crystal, space group, case, method, remark, surface energy [J/m²]
HfZrTi2As2, I4mm, "(100) surface, 3.7 Å film", DFT-r2SCAN, -, 2.00
Rb2Te5, C2/m, "(110) surface, 6.7 Å film", optB88-vdW, doubtful: it includes the strain energy of another functional's geometry, 0.25
HgPb2Br4, C2/m, "(110) surface, 4.2 Å film", DFT-r2SCAN, -, 0.12
K4ThO4, C2/m, "(010) slab, d_slab = 5.6 Å", r²SCAN+D3(BJ), doubtful: it includes the strain energy of another functional's geometry, 0.85
V4Mo5, C2/m, "(110) slab, d_slab = 7.4 Å", DFT-PBEsol, -, 3.36
cubic Rb3Bi, -, "(110) slab, d_slab = 15.8 Å", DFT-HSE06, -, 0.21
Pb2PdCl6, P21/c, "(001) surface, 16.1 Å film", r²SCAN+rVV10, doubtful: it includes the strain energy of another functional's geometry, 0.30
La2AgSi, P2_1/m, "(010) slab, d_slab = 4.4 Å", mBEEF, doubtful: it includes the strain energy of another functional's geometry, 0.72
Ta6VFe, I4/mmm, "(100) slab, d_slab = 11.2 Å", GAM, doubtful: it includes the strain energy of another functional's geometry, 3.08
VWAsP, Pmn2_1, "(100) slab, d_slab = 9.8 Å", r²SCAN+SOC, doubtful: it includes the strain energy of another functional's geometry, 1.96
PuRh3, Pm-3m, "(111) slab, d_slab = 6.8 Å", DFT-HSE06, doubtful: it includes the strain energy of another functional's geometry, 1.34
Zr2AuAl2, P4/mbm, "(100) slab, d_slab = 13.1 Å", HISS+SOC, doubtful: it includes the strain energy of another functional's geometry, 2.07
CsCl-type YbIr, -, "(110) slab, d_slab = 9.3 Å", DFT-HSE06, doubtful: it includes the strain energy of another functional's geometry, 1.23
Ni3GeSi, P-6m2, "(11-20) slab, d_slab = 11.4 Å", SevenNet-0 (machine-learned potential), -, 1.22
Pb3SeTe2, Immm, "(001) slab, d_slab = 13.4 Å", DFT-PBEsol, -, 0.37
Au7Cu2, P-62m, "(10-10) slab, d_slab = 20.0 Å", vdW-DF-cx, doubtful: it includes the strain energy of another functional's geometry, 1.58
Mg2Rh, I4/mmm, "(110) slab, d_slab = 6.7 Å", DFT-PBEsol, -, 1.46
Mg3SSe2, Cc, "(010) slab, d_slab = 12.4 Å", DFT-HSE06, -, 0.54
YScSe2, P-3m1, "(10-10) slab, d_slab = 9.9 Å", HISS, doubtful: it includes the strain energy of another functional's geometry, 0.79
PtNiCu3, Imm2, "(110) surface, 4.2 Å film", SevenNet-0 (machine-learned potential), -, 1.43
Fe8Al3, R-3m, "(10-11) surface, 3.4 Å film", DFT-r2SCAN, doubtful: it includes the strain energy of another functional's geometry, 2.37
La2Se3, R-3c, "(0001) slab, d_slab = 13.0 Å", MS0, doubtful: it includes the strain energy of another functional's geometry, 0.28
Nb2Ir2In, P4/mbm, "(100) slab, d_slab = 7.7 Å", rev-vdW-DF2, doubtful: it includes the strain energy of another functional's geometry, 2.46
Pd4Ni, I4/mmm, "(101) surface, 8.1 Å film", vdW-DF-cx, -, 2.34